DFT results

formula & space group & theory & calculated energy gap [eV] \\
\hline
RaBe(AsO4)F & Cc & HSE06 & 6.45 \\